compound, symmetry, case, method, result
Ta4CoP, I422, "neutral Ta-on-Co antisite, 24-atom cell", HSE, density of states N(E) averaged over approximately EF ± 0.4 eV 0.468 states/eV per atom
U₂N₂ICl, P4mm, -, GGA-PBEsol, total magnetic moment per atom 0.67 μB/atom
AuAg2In, P4/mmm, -, OFR2, density of states N(E) averaged over approximately EF ± 0.4 eV 0.322 states/eV per atom
LaSb₂(100) slab, P4/nmm, 9.0 Å thick film, GGA-PBEsol, density of states N(E) averaged over approximately EF ± 0.2 eV 0.307 states/eV per atom